Computed values

| Compound | Symmetry | Functional | Result |
|---|---|---|---|
| Li2PuF6 | P-31m | DFT (r2SCAN) | me* 47.00 m0 |
| Th2CuAuAl6 | P4mm | DFT (r2SCAN) | ΔHf -0.54 eV/atom |
| Ba3V(BO3)3 | R-3 | r2SCAN+U | absolute value of eQV_zz/h at the boron nucleus 2.64 MHz; highest NQR transition frequency for B 1.33 MHz |
| Nb10Ga3Sn3 | Fmm2 | DFT (r2SCAN) | first-neighbor distance r(Nb–Nb) 2.53 Å; first-neighbor distance r(Ga–Ga) 2.56 Å; nearest-neighbour bond length d(Nb–Ga) 2.73 Å; nearest-neighbour bond length d(Nb–Sn) 2.80 Å |
| Ti8Si2Sb | C2/m | DFT (r2SCAN) | Fermi-level DOS including spin-orbit effects 0.62 per eV per atom |
| C8H5N4NaO4 | P-1 | r2SCAN+rVV10 | hole mass 16° off the a-axis 8.1 m0; hole mass along an axis tilted 8° from [101] 40 m0 |
| Zr2Pt2SnGe | Pm | r2SCAN shifted to the HSE06 gap | theoretical E_onset − Eg 0.72 eV; E_onset (direct absorption, α = 10/μm) 2.35 eV; direct absorption coefficient at 589 nm 0.83 per μm; photovoltaic efficiency limit of a 0.5 μm film from direct optical transitions 13.9 % |
| YPdGa2 | Cmcm | DFT (r2SCAN) | volume-specific absorption cross-section σ_abs/V of a small sphere in H₂O (400–700 nm) 18 μm²/μm³; volume-specific absorption cross-section σ_abs/V of a small sphere in H₂O (700–1350 nm) 5.7 μm²/μm³ |
| scheelite-type CaZnF4 | - | hybrid DFT (HSE06) | theoretical direct gap Eg^dir 7.76 eV; theoretical energy gap including spin-orbit interaction 7.76 eV |
| Cs2AgF4 | Cmce | r2SCAN+SOC | μ_orb of Ag (spins ∥ a) 0.056 μ_B; orbital moment μL of Ag for b-axis magnetisation 0.103 μ_B |
| SrMgPd5P2 | P4/mmm | DFT (r2SCAN) | mean atomic volume 16.3 Å^3/atom |
| Y3Zn2Al7 | R-3m | DFT (r2SCAN) | real relative permittivity (n² − k²) at 633 nm -4.6; imaginary permittivity ε″ at 633 nm 32 |